1. ScSn2 [I41/amd], r2SCAN structure: PBEsol + Boltzmann transport with a constant mean free path (remark: the same calculation in r2SCAN missed its lab check; so anisotropic that a polycrystal's value can lie far from the mean) weak-field ordinary Hall coefficient at 295 K with the magnetic field along the a axis -2.14 ×10⁻¹⁰ m³/C, ordinary part of the weak-field Hall coefficient at 295 K for H//c (RH < 0 if electron-like) -0.799 ×10⁻¹⁰ m³/C, low-field ordinary Hall constant at 295 K, averaged over field directions (positive if hole-like) -1.69 ×10⁻¹⁰ m³/C
2. intermetallic LuPd3 [Pm-3m, cubic], r2SCAN structure: PBEsol + Boltzmann transport with a constant mean free path (remark: the same calculation in r2SCAN missed its lab check) ordinary low-field Hall coefficient RH at 295 K (negative for electrons) 2.96 ×10⁻¹⁰ m³/C
3. tetragonal BaNi2P4, r2SCAN structure: PBEsol + Boltzmann transport with a constant relaxation time (remark: the same calculation in r2SCAN missed its lab check on Hall coefficients for a constant mean free path) weak-field ordinary Hall coefficient at 295 K with the magnetic field along the a axis 2.84 ×10⁻¹⁰ m³/C, ordinary part of the weak-field Hall coefficient at 295 K for H//c (RH < 0 if electron-like) 3.25 ×10⁻¹⁰ m³/C, low-field ordinary Hall constant at 295 K, averaged over field directions (positive if hole-like) 2.97 ×10⁻¹⁰ m³/C
4. CaCu5-type SrCu5 [P6/mmm], r2SCAN structure: r2SCAN + Boltzmann transport with a constant relaxation time (remark: this method missed its lab check on Hall coefficients for a constant mean free path; a component's sign depends on the scattering that is assumed) weak-field ordinary Hall coefficient at 295 K with the magnetic field along the a axis 0.232 ×10⁻¹⁰ m³/C, ordinary part of the weak-field Hall coefficient at 295 K for H//c (RH < 0 if electron-like) -2.94 ×10⁻¹⁰ m³/C, low-field ordinary Hall constant at 295 K, averaged over field directions (positive if hole-like) -0.826 ×10⁻¹⁰ m³/C
5. tantalum boride (Ta3B2) [P4/mbm, tetragonal], r2SCAN structure: LAK + Boltzmann transport with a constant mean free path (remark: the same calculation in r2SCAN missed its lab check) weak-field ordinary Hall coefficient at 295 K with the magnetic field along the a axis 2.76 ×10⁻¹⁰ m³/C, ordinary part of the weak-field Hall coefficient at 295 K for H//c (RH < 0 if electron-like) 3.36 ×10⁻¹⁰ m³/C, low-field ordinary Hall constant at 295 K, averaged over field directions (positive if hole-like) 2.96 ×10⁻¹⁰ m³/C
6. Ca3Cu2Al7 [R-3m], r2SCAN structure: HSE06 + Boltzmann transport with a constant relaxation time (remark: the same calculation in r2SCAN missed its lab check on Hall coefficients for a constant mean free path) weak-field ordinary Hall coefficient at 295 K with the magnetic field along the a axis 0.083 ×10⁻¹⁰ m³/C, ordinary part of the weak-field Hall coefficient at 295 K for H//c (RH < 0 if electron-like) 2.42 ×10⁻¹⁰ m³/C, low-field ordinary Hall constant at 295 K, averaged over field directions (positive if hole-like) 0.862 ×10⁻¹⁰ m³/C
7. Pd7P3 [R-3], r2SCAN structure: LAK + Boltzmann transport with a constant mean free path (remark: the same calculation in r2SCAN missed its lab check; the mean Hall coefficient's sign depends on the scattering that is assumed) weak-field ordinary Hall coefficient at 295 K with the magnetic field along the a axis 1.08 ×10⁻¹⁰ m³/C, ordinary part of the weak-field Hall coefficient at 295 K for H//c (RH < 0 if electron-like) 3.88 ×10⁻¹⁰ m³/C, low-field ordinary Hall constant at 295 K, averaged over field directions (positive if hole-like) 2.01 ×10⁻¹⁰ m³/C
8. intermetallic PtPb4 [P4/nbm, tetragonal], r2SCAN structure: LAK + Boltzmann transport with a constant mean free path (remark: the same calculation in r2SCAN missed its lab check; the mean Hall coefficient's sign depends on the scattering that is assumed) weak-field ordinary Hall coefficient at 295 K with the magnetic field along the a axis -2.46 ×10⁻¹⁰ m³/C, ordinary part of the weak-field Hall coefficient at 295 K for H//c (RH < 0 if electron-like) -4.58 ×10⁻¹⁰ m³/C, low-field ordinary Hall constant at 295 K, averaged over field directions (positive if hole-like) -3.17 ×10⁻¹⁰ m³/C
9. Re7B3 [P63mc], r2SCAN structure: r2SCAN + Boltzmann transport with a constant mean free path (remark: this method missed its lab check; a component's sign depends on the scattering that is assumed; the bands' parts of the mean Hall coefficient nearly cancel, so unequal scattering could change even its sign) weak-field ordinary Hall coefficient at 295 K with the magnetic field along the a axis 0.106 ×10⁻¹⁰ m³/C, ordinary part of the weak-field Hall coefficient at 295 K for H//c (RH < 0 if electron-like) -2.02 ×10⁻¹⁰ m³/C, low-field ordinary Hall constant at 295 K, averaged over field directions (positive if hole-like) -0.603 ×10⁻¹⁰ m³/C
10. intermetallic Lu3Pd4 [R-3, rhombohedral], r2SCAN structure: HSE06 + Boltzmann transport with a constant mean free path (remark: the same calculation in r2SCAN missed its lab check; the mean Hall coefficient's sign depends on the scattering that is assumed) weak-field ordinary Hall coefficient at 295 K with the magnetic field along the a axis 2.85 ×10⁻¹⁰ m³/C, ordinary part of the weak-field Hall coefficient at 295 K for H//c (RH < 0 if electron-like) 1.11 ×10⁻¹⁰ m³/C, low-field ordinary Hall constant at 295 K, averaged over field directions (positive if hole-like) 2.27 ×10⁻¹⁰ m³/C
11. intermetallic Pt5Al3 [Pbam, orthorhombic], r2SCAN structure, axes c < a < b: PBEsol + Boltzmann transport with a constant mean free path (remark: the same calculation in r2SCAN missed its lab check) weak-field ordinary Hall coefficient at 295 K with the magnetic field along the a axis -8.52 ×10⁻¹⁰ m³/C, ordinary Hall coefficient R0 at 295 K in a weak field parallel to b (negative for electron-like carriers) -4.98 ×10⁻¹⁰ m³/C, ordinary part of the weak-field Hall coefficient at 295 K for H//c (RH < 0 if electron-like) -3.31 ×10⁻¹⁰ m³/C, low-field ordinary Hall constant at 295 K, averaged over field directions (positive if hole-like) -5.60 ×10⁻¹⁰ m³/C
12. PtSbSe [P2_13, cubic], r2SCAN structure: r2SCAN + spin-orbit coupling + Boltzmann transport with a constant relaxation time (remark: the same calculation in r2SCAN missed its lab check on Hall coefficients for a constant mean free path; the mean Hall coefficient's sign depends on the scattering that is assumed) ordinary low-field Hall coefficient RH at 295 K (negative for electrons) -6.43 ×10⁻¹⁰ m³/C